Computed values

| Formula | System | Method | Remark | Result |
|---|---|---|---|---|
| a-W₅₄B₃₆N₁₀ | melt-quench model | DFT (PBEsol) | some light atoms bonded to each other; a learned potential made the glass | minimum N–N pair distance r_min 2.45 Å; minimum N–B interatomic distance 1.49 Å; minimum N–W interatomic distance 1.92 Å; minimum B–B pair distance r_min 1.64 Å; minimum B–W interatomic distance 2.09 Å; minimum W–W pair distance r_min 2.54 Å |
| a-W₄₈N₁₂O₄₀ | melt-quench model | DFT (PBEsol) | a learned potential made the glass | minimum N–N pair distance r_min 2.52 Å; minimum N–O interatomic distance 2.36 Å; minimum N–W interatomic distance 1.78 Å; minimum O–O pair distance r_min 2.32 Å; minimum O–W interatomic distance 1.72 Å; minimum W–W pair distance r_min 2.43 Å |